Calculated properties

| crystal | system | theory | remark | charge state of lowest formation energy for EF from Ev to Ec of 4H-SiC [e] |
|---|---|---|---|---|
| Si DB (three O back bonds) with the DB atom replaced by As near the interface of SiO2 on the (0001) and (000-1) faces of 4H-SiC | 4.6 Å into the amorphous SiO2 from interface 1, the Si face (0001) of 4H-SiC against SiO2 | HSE06 hybrid DFT | one site in one model; shallow levels aren't counted | 0.00 |